Simulation summary

Task: estimate the RPBE result for diffusion of the interstitial H in bulk rock-salt TiN (remark: not checked against measurements).
Answer: E<sub>m</sub> 0.37 eV